DFT results

| formula | space group | case | method | remark | result |
|---|---|---|---|---|---|
| 4H-SiC | P63mc | vacancy of C, in its lowest form at each charge | DFT-r2SCAN | not checked against measurements | lowest eigenvalue of the elastic dipole tensor in charge state 0 (positive for lattice expansion) -12.4 eV; intermediate principal elastic dipole component, charge 0 (sign convention: positive = expansive) -8.2 eV; maximum eigenvalue of the elastic dipole tensor P_ij for q = 0 (positive = expansive) 13.4 eV |
| wurtzite AlN | P63mc | B on Al's site next to Mg on Al's site, in its lowest form at each charge | DD-r2SCAN | not checked against measurements | lowest eigenvalue of the elastic dipole tensor in charge state 0 (positive for lattice expansion) -2.9 eV; intermediate principal elastic dipole component, charge 0 (sign convention: positive = expansive) -2.4 eV; maximum eigenvalue of the elastic dipole tensor P_ij for q = 0 (positive = expansive) 8.0 eV |
| diamond cubic Si | Fd-3m | Bi on Si's site next to a vacancy of Si, in the lowest form on its migration path | DFT-r2SCAN | this method missed its lab check | lowest of the three principal elastic dipole components, charge -1, Fermi level pinned to the VBM (positive = lattice dilation) -0.9 eV; intermediate principal value of the elastic dipole tensor (positive = expansive) for charge state -1, Fermi level at the VBM -0.6 eV; largest principal elastic dipole component, q = -1, Fermi level referenced to and set at the VBM (positive sign for lattice dilation) -0.6 eV |
| baddeleyite-type HfO2 | - | C-on-O substitution adjacent to the O vacancy, charge-state-specific ground-state geometry | DD-r2SCAN | the supercell may bias an open shell's anisotropy; not checked against measurements | lowest of the three principal elastic dipole components, charge -1, Fermi level pinned to the VBM (positive = lattice dilation) 3.7 eV; intermediate principal value of the elastic dipole tensor (positive = expansive) for charge state -1, Fermi level at the VBM 5.9 eV; largest principal elastic dipole component, q = -1, Fermi level referenced to and set at the VBM (positive sign for lattice dilation) 11.1 eV |